Simulation summary

a-HfO2 (6.7 OH/nm²), reaction [C6H6N]* + InMe3 → Me* + [C6H6N]InMe2 (InMe3 = trimethylindium) at a full inhibitor layer of aniline (bound by aniline + OH* → C6H6N* + H2O; 4.2 per nm²), less one molecule per cell,, slab cell with a surface area of 1.19 nm² by ωB97M-V//r2SCAN+rVV10 (remark: not checked against measurements; one patch of a glass that a learned potential made) → reaction energy (from the separated reactants to the separated products) 1.09 eV